Calculated properties

DFT-r2SCAN gives wurtzite AlN doped with 16.7% Sc on the cation sites (film orientation (0001), -1% biaxial strain, Al<sub>40</sub>Sc<sub>8</sub>N<sub>48</sub> simulation cell, one quasi-random structure) (remark: the same calculation in r2SCAN+rVV10 missed its lab check) a kt2 (electromechanical coupling) of 8.6 %.

r2SCAN+rVV10 predicts that wurtzite-type GaN containing Si at 12.5% of cation sites and charge-balancing cation vacancies at 4.17% of cation sites (unstressed, disorder represented by a single Ga<sub>40</sub>Si<sub>6</sub>N<sub>48</sub> quasirandom cell) (remark: not checked against measurements) has a kt2 (electromechanical coupling) of 1.8 %.

DFT-PBEsol gives wurtzite AlN with B on 16.7% of the cation sites and Lu on 16.7% of the cation sites (stress-free, one quasi-random Al32B8Lu8N48 cell) (remark: the same calculation in r2SCAN+rVV10 missed its lab check) a kt2 (electromechanical coupling) of 6.3 %.

DFT-r2SCAN gives wurtzite AlN with La on 8.33% of the cation sites ((0001) film at -2% biaxial strain, one quasi-random Al44La4N48 cell) (remark: the same calculation in r2SCAN+rVV10 missed its lab check) a kt2 (electromechanical coupling) of 3.3 %.

DFT-r2SCAN predicts that wurtzite Ga<sub>0.75</sub>Sc<sub>0.25</sub>N doped with 8.33% Y on the cation sites (unstressed, disorder represented by a single Ga<sub>32</sub>Sc<sub>12</sub>Y<sub>4</sub>N<sub>48</sub> quasirandom cell) (remark: not checked against measurements) has a kt2 (electromechanical coupling) of 10.8 %.

DFT-PBEsol gives wurtzite Al<sub>0.83</sub>Sc<sub>0.17</sub>N doped with 12.5% La on the cation sites (unstressed, disorder represented by a single Al<sub>34</sub>Sc<sub>8</sub>La<sub>6</sub>N<sub>48</sub> quasirandom cell) (remark: the same calculation in r2SCAN+rVV10 missed its lab check) a kt2 (electromechanical coupling) of 13.7 %.

DFT-PBEsol predicts that wurtzite Al<sub>0.67</sub>Sc<sub>0.33</sub>N with 18.8% Be on the cation sublattice compensated by V_N on 6.25% of N sites (unstressed, disorder represented by a single Al<sub>23</sub>Sc<sub>16</sub>Be<sub>9</sub>N<sub>45</sub> quasirandom cell) (remark: the same calculation in r2SCAN+rVV10 missed its lab check) has a kt2 (electromechanical coupling) of 27.3 %.

DFT-PBEsol predicts that wurtzite Zn<sub>0.67</sub>Mg<sub>0.33</sub>O doped with 8.33% Ca on the cation sites (unstressed, disorder represented by a single Zn<sub>28</sub>Mg<sub>16</sub>Ca<sub>4</sub>O<sub>48</sub> quasirandom cell) (remark: not checked against measurements) has a kt2 (electromechanical coupling) of 15.7 %.

DFT-PBEsol predicts that wurtzite GaN doped with 16.7% Lu on the cation sites (unstressed, disorder represented by a single Ga<sub>40</sub>Lu<sub>8</sub>N<sub>48</sub> quasirandom cell) (remark: not checked against measurements) has a kt2 (electromechanical coupling) of 4.6 %.

DFT-PBEsol predicts that Mg/Ti co-substituted wurtzite AlN with cation-site fractions of 16.7% Mg and 16.7% Ti (film orientation (0001), +1% biaxial strain, Al<sub>32</sub>Mg<sub>8</sub>Ti<sub>8</sub>N<sub>48</sub> simulation cell, one quasi-random structure) (remark: the same calculation in r2SCAN+rVV10 missed its lab check) has a kt2 (electromechanical coupling) of 18.8 %.

DFT-r2SCAN predicts that wurtzite-type Al<sub>0.67</sub>Sc<sub>0.33</sub>N containing Si at 6.25% of cation sites and charge-balancing cation vacancies at 2.08% of cation sites (unstressed, disorder represented by a single Al<sub>28</sub>Sc<sub>16</sub>Si<sub>3</sub>N<sub>48</sub> quasirandom cell) (remark: the same calculation in r2SCAN+rVV10 missed its lab check) has a kt2 (electromechanical coupling) of 17.8 %.

r2SCAN+rVV10 gives wurtzite Ga<sub>0.75</sub>Sc<sub>0.25</sub>N doped with 8.33% In on the cation sites (unstressed, disorder represented by a single Ga<sub>32</sub>Sc<sub>12</sub>In<sub>4</sub>N<sub>48</sub> quasirandom cell) (remark: not checked against measurements) a kt2 (electromechanical coupling) of 7.5 %.